DFT results

With MACE-MPA-0 (machine-learned potential), we obtain for the (10-10) wurtzite InP surface (3.6-Å-thick slab) a surface energy of 0.4 J/m2. In the lab, InP (F-43m) shows a surface energy of 0.86 J/m² (single crystal, (110) face, indentation bend fracture). Calculations on the (001) K2NiF4-type Ba2RuO4 surface in I4/mmm, tetragonal (13.6-Å-thick slab) with PBE yield a surface energy of 0.4 J/m2. With rev-vdW-DF2, we obtain for the (10-10) Ta2Nb2BC surface in P-3m1, trigonal (5.4-Å-thick slab) (remark: doubtful: it includes the strain energy of another functional's geometry) a surface energy of 2.7 J/m2. With r2SCAN, we obtain for the (100) TaVN2 surface in Imm2, orthorhombic (7.1-Å-thick slab) (remark: doubtful: it includes the strain energy of another functional's geometry) a surface energy of 3.4 J/m2. Calculations on the (001) orthorhombic LaScO3 surface (5.6-Å-thick slab) with PBEsol yield a surface energy of 1.2 J/m2. With MACE-MPA-0+D3(BJ) (machine-learned potential), we obtain for the (100) CdBiS2Br surface in C2/m, monoclinic (13.3-Å-thick slab) a surface energy of 0.5 J/m2. With MACE-MPA-0 (machine-learned potential), we obtain for the (11-20) wurtzite CdO surface (7.3-Å-thick slab) a surface energy of 0.7 J/m2. As measured, CdO (Fm-3m) has a mean surface energy of 0.5 J/m² (rough surface enthalpy from heat of dissolution of powder, heat of solution calorimetry). Calculations on the (100) ordered Sn0.5Ge0.5O2 surface in Cmmm, orthorhombic (6.5-Å-thick slab) with PBE (remark: doubtful: it includes the strain energy of another functional's geometry) yield a surface energy of 0.8 J/m2.